With PBEsol, we obtain for Zn2TiSnO6 (space group R3) a heat of formation of -2.01 eV per atom.

With PBEsol, we obtain for Cs2Li3I5 (space group #12) (at 6 GPa) (remark: without LO-TO splitting) an ω_max(Γ) of 410 1/cm.

With HSE06, we obtain for V2MoCr (space group #216) (+3% biaxial strain in the (001) plane, other dimensions held) a calculated energy gap of 0.00 eV.

Calculations on CaGeN (space group #129) (+3% uniaxial strain along [001], other dimensions held) with PBEsol (remark: without LO-TO splitting) yield an ω_max(Γ) of 682 1/cm.

Calculations on Ag2CdSnSe2Te2 (space group #42) with PBEsol yield a heat of formation of -0.21 eV per atom.

With PBEsol, we obtain for Ba2SrCa (space group #44) a N(E) within ~0.4 eV of E_F of 1.409 states/eV per atom.

Calculations on CdZn3S3Te (space group #156) (-0.75% uniaxial strain along [1-100]) with PBEsol yield an E(ε) − E(0) of 0.278 meV/atom and a longitudinal stress in uniaxial tension (+) or compression (−) of -0.523 GPa.

With MACE-MPA-0 (machine-learned potential), we obtain for Sc2SbSe (space group P4/mmm) (on the lattice of In2SbSe) (remark: without LO-TO splitting) an ω_max(Γ) of 161 1/cm.

With LDA, we obtain for Mg2Zn3Se5 (space group #139) (remark: doubtful: it includes the strain energy of another functional's geometry) a heat of formation of -0.73 eV per atom.

With PET-OMAD-S (machine-learned potential), we obtain for NaCu3SSe (space group #156) a G_Hill of 10.67 GPa, a Young's modulus E in the Hill approximation of 27.20 GPa, a single-crystal elastic constant C11 of 48.20 GPa, a single-crystal elastic constant C12 of 22.97 GPa, a single-crystal elastic constant C13 of 13.66 GPa and a single-crystal elastic constant C33 of 16.79 GPa.

With HSE06, we obtain for D022 NbPd3 (space group #139) a N(E) within ~0.2 eV of E_F of 0.334 states/eV per atom and a Fermi-surface average of v_F of 5.930 10⁵ m/s.

With LDA, we obtain for GaSCl (space group #11) (on the lattice of AlSCl) a wavenumber of the lowest-lying optical phonon at the Brillouin zone centre (negative if imaginary) of 59.68 1/cm.